{"compound": "Ni4AuCuSn2", "space_group": "R-3m", "system": "+1.5% (0001) biaxial strain", "method": "PW91", "density of states within about 0.2 eV of the Fermi energy [states/eV per atom]": 0.517}
{"compound": "Sr2AsH", "space_group": "P4/mmm", "method": "PBE", "bulk modulus B [GPa]": 36}
{"compound": "Cd2MgSeTe2", "space_group": "P3m1", "method": "SevenNet-l3i5+D3(BJ) (machine-learned potential)", "volume per atom [A^3/atom]": 32.0}
{"compound": "ordered Hg0.25Zn0.75S", "space_group": "Pm", "system": "+1% (010) biaxial strain", "method": "Stillinger-Weber (force field)", "lowest optical phonon frequency at Γ (imaginary shown as negative) [cm^-1]": 70.20}